- CuBa4LiC2O10 in No. 121, [100] axis strained by +1.5%, remaining dimensions unchanged: r2SCAN (remark: without LO-TO splitting) highest zone-center phonon 1453 cm-1
- AlY2N3 in No. 71: r²SCAN+D3(BJ)-ATM lowest optical phonon at the zone centre (negative if imaginary) -296.7 cm⁻¹, mean electronic relative permittivity 7.716, long-wavelength refractive index (mean over directions) 2.778
- Ga4Co3Fe in No. 123: r2SCAN (remark: doubtful) density of states within about 0.2 eV of the Fermi level 0.430 states/eV per atom, spin polarisation near the Fermi level -13.81 %, largest spin moment on one atom 2.681 μB
- Pt2Ta in No. 63, [001]–[100] shear strain: +1.5%: LDA density of states within about 0.2 eV of the Fermi level 0.414 states/eV per atom
- CuPtY2 in No. 225: r2SCAN formation energy -0.8 eV/atom
- BiRhYLi in No. 216: PET-MAD-S 1.6 (machine-learned potential) bulk modulus 85 GPa
- CaRbSbCl6 in No. 149: PBEsol elastic constant C33 11.28 GPa, elastic constant C44 5.89 GPa, Poisson's ratio (Hill average) 0.334, longitudinal speed of sound in a polycrystal 2.764 km/s, transverse speed of sound in a polycrystal 1.381 km/s, elastic Debye temperature 143.2 K
- RhPt3 in No. 187: LDA density of states within about 0.2 eV of the Fermi level 1.798 states/eV per atom, mean Fermi velocity 3.048 10⁵ m/s
- Hg4Na4Te3Se in No. 8: HSE06 (remark: doubtful: it includes the strain energy of another functional's geometry) energy of mixing from NaHgSe and NaHgTe in the C2/m structure 2.144 meV/atom
- AlAuMg4 in No. 97: r2SCAN density of states within about 0.2 eV of the Fermi level 0.356 states/eV per atom, Drude plasma energy (mean over directions) 6.272 eV, Drude plasma energy (in the basal plane) 6.264 eV, Drude plasma energy (along c) 6.287 eV, resistivity times mean free path, ρλ (mean over directions) 12.08 10⁻¹⁶ Ω m², resistivity times mean free path, ρλ (in the basal plane) 11.79 10⁻¹⁶ Ω m²
- HfLiNO in No. 187: PET-MAD-S 1.6 (machine-learned potential) shear modulus (Hill average) 78.11 GPa, Young's modulus (Hill average) 203.4 GPa, elastic constant C11 248.5 GPa, elastic constant C12 176.3 GPa, elastic constant C13 59.13 GPa, elastic constant C33 466.2 GPa
- Cd3MgS3Se in No. 6: r2SCAN static dielectric constant 8